{"formula": "tetragonal InBi(001) with a fcc Rh(111) overlayer, coincidence cell 2", "xc": "r2SCAN+rVV10", "work of separation [J/m²]": 2.37, "shortest distance across [Å]": 2.60, "contact potential [eV]": 0.760}
{"formula": "cubic K2SnCl6(100) with a M'-GdTaO4(11-1) overlayer", "xc": "r2SCAN+rVV10", "work of separation [J/m²]": 0.334, "shortest distance across [Å]": 2.66, "interface dipole [eV]": 1.41}
{"formula": "In0.0625Al0.6875Ga0.25N/AlxGa1−xN (x = 0.875), pseudomorphic on AlN(0001)", "xc": "HSE06+SOC", "remark": "this method failed a lab check: barrier for holes", "hole barrier from the first layer into the second [eV]": 0.420}
{"formula": "Tm2FeAl3", "sg": "P63/mmc", "xc": "r²SCAN", "shear modulus [GPa]": 65, "Young's modulus [GPa]": 156}
{"formula": "cubic SnTe(110)/cubic ZnS(110) heterointerface", "xc": "r2SCAN+rVV10 with HSE06 band edges", "valence offset (film less substrate) [eV]": 2.03, "conduction offset (film less substrate) [eV]": -1.12}
{"formula": "CuPt-ordered Ga2AsP", "xc": "r2SCAN+rVV10", "density [g/cm³]": 4.79, "energy above competing phases [meV/atom]": 10, "cohesive energy [eV/atom]": 3.64}
{"formula": "monoclinic As2Se3(010) with a cubic MgPd(100) overlayer, coincidence cell 2", "xc": "r2SCAN+rVV10", "remark": "this method failed a lab check: work of separation", "work of separation [J/m²]": 1.47}
{"formula": "AlxGa1−xAs (x = 0.875)/ZnxCd1−xS (x = 0.5625), pseudomorphic on Ge(110)", "xc": "HSE06+SOC", "hole barrier from the first layer into the second [eV]": 1.16, "calculated first layer's gap [eV]": 1.96, "calculated second layer's gap [eV]": 2.56}